DFT results

formula  theory  remark  adsorption free energy in the harmonic approximation at 200 °C and 10 Pa [eV]  adsorption free energy in the harmonic approximation at 300 °C and 10 Pa [eV]  adsorption free energy in the harmonic approximation at 400 °C and 10 Pa [eV]
Al(CH₃)₂Cl on Al-terminated NiAl(100)  rev-vdW-DF2  this method missed its lab check on binding energies  -0.61  -0.34  -0.06